Calculated properties

At the the filling of voids (a learned potential's choice of filling) level, orthorhombic Ni₂PtGa₃ (space group No. 65) (element: He) shows an inserted He per f.u. of 2.